Crystal, System, Functional, Remark, Result
monoclinic HfO₂, "Ta interstitial defect, charge -2, spin 1/2, about C1 symmetry, nucleus: O with 4 Hf at 2.15 to 2.27 Å and 1 Ta at 2.22 Å, 2.22 Å from the atom with the most spin", HSE06, "this charge is never the stable one; the sign means little, as η is near 1", quadrupole coupling eQVzz/h of ¹⁷O 1.78 MHz; field-gradient asymmetry η 0.95
gas-phase reaction [Sc(NH2)3]2 → 2 Sc(NH2)3, -, a collision-limit estimate on ωB97M(2)//PBE0-D3(BJ), not checked against measurements, log10 of an upper bound on the high-pressure rate constant in s⁻¹ (200 °C) -11.0; log10 of an upper bound on the high-pressure rate constant in s⁻¹ (300 °C) -5.9; log10 of an upper bound on the high-pressure rate constant in s⁻¹ (400 °C) -2.3
bare Rh(111) slab, "N atom (in C4H12N2Si; bonded to 2 C and Si) of reacted SiH2(NMe2)2 (split into C4H12N2Si (on Rh) and 2 × H (on Rh)), coverage 1.01 per nm²", r2SCAN ΔSCF on r2SCAN+rVV10 geometries, "its lab check passed, but had no case like this; other products may be lower", "core-level N 1s binding energy (from the Fermi level, calibrated to one measured line) 398.37 eV"
gas-phase EI fragmentation Ir(O₂CH) + e⁻ → [O₂CH]⁺ (rearrangement ion) + Ir + 2e⁻, -, PBE0-D3(BJ)//ωB97X-D3(BJ), not checked against measurements; a ground state's spin is unsure, thermochemical threshold energy at 0 K 10.64 eV
"initially bare diamond(100), with symmetric dimers (2×1), after adsorbing 23.7 O per nm²", 1.01 nm² cell, r2SCAN+rVV10, "a rebuilt layer, which a real surface needn't reach; r2SCAN+rVV10's magnetism here may be an artefact; this method missed its lab check on level shifts", shift of the vacuum level from the unmodified surface (against the potential deep in the slab) 3.34 eV
a-InGaZnO₄ cooled at a rate of 3 × 10¹² K/s, "Zn atom (bonded to 5 O at 2.00 to 2.40 Å), defect-free, quenched sample 5", r2SCAN, such values missed their lab check; a learned potential made the glass, quadrupole coupling C_Q of ⁶⁷Zn -22.1 MHz; field-gradient asymmetry η 0.71
formation of Hhfac* and NH₂* from hfac* and NH₃* on Ru(0001), "Hhfac: hexafluoroacetylacetone (enol), hfac: hexafluoroacetylacetonate", optB88-vdW//rev-vdW-DF2, the same calculation in rev-vdW-DF2 missed its lab check; a lower minimum lies just before the saddle, activation barrier from the separately adsorbed reactants 0.84 eV
a-SiCN:H with 21 at.% H (modeled as Si₄₆N₃₂C₂₆H₂₈), "reaction Si-C + NH3 → Si-NH2 + H-C of one molecule with one Si-C bond, at one 1.91 Å bond picked for a low product, with the attacked Si bonded to 2 N and 2 C, and the leaving C to 1 H and 3 Si at angles of 84°, 114° and 122° to the bond, in the product", r2SCAN+rVV10, the glass is a bond-switching model, distance from the attacked Si to the leaving C 3.22 Å; distance from the attacked Si to the molecule's N 1.78 Å; distance from the molecule's N to the transferred H 2.37 Å; distance from the leaving C to the transferred H 1.09 Å